Compound & Symmetry & System & Theory & Remark & Change in the work of rigid separation from the pure host value, per platinum atom [eV] & Ideal cleavage strength (rigid separation, estimated at the opening where the r2SCAN stress peaks) [GPa] & Peak traction change Δσ_max/σ_max,0 relative to the pure crystal (estimated at the r²SCAN peak opening) [%] \\
\hline
Rh (rhodium) & Fm-3m & decohesion at a (111) layer of platinum atoms substituting for rhodium, platinum sheet concentration 4.0/nm², equivalent to 1 in every 4 primitive planar cells, neutral supercell, split at an interlayer distance of 2.19 Å & RPBE on rescaled r²SCAN geometries & not checked against measurements; may be of another magnetic state & -0.34 & 28.7 & -3.7 \\